Calculated properties

## La2H5 (space group I41/amd), (110) surface, 5.8 Å film
HSE06 results
electron work function: 2.03 eV

## (110)-oriented ZrPbO4 surface (space group I4_1/a), film thickness 7.4 Å
r2SCAN+rVV10 results
computed min. direct gap: 1.188 eV

## (010)-oriented Cr4N surface (space group Fdd2), film thickness 6.9 Å
LDA results
computed energy band gap: 0.00 eV

## TaNbMo2S8 (space group Pmm2), neutral S interstitial, 24-atom cell, from the pure elements
PET-OMat-S (machine-learned potential) results
remark: doubtful: it includes the strain energy of another functional's geometry
formation energy: 2.36 eV

## Cu2GeTe3 (space group Cm), Pd substituting for Cu, 1 in 10
r²SCAN results
ΔE_sub: 0.07 eV

## Sr3CuSn3 (space group P-1)
HISS results
average DOS within approximately ±0.4 eV of the Fermi level: 0.237 states/eV per atom

## PtPdCu2 (space group Fm-3m)
PET-OMat-S (machine-learned potential) results
E_form: -0.12 eV atom⁻¹

## (101)-oriented Tl2SeBr6 surface (space group I4/m), film thickness 5.9 Å
PBEsol results
CBM depth below vacuum: 4.71 eV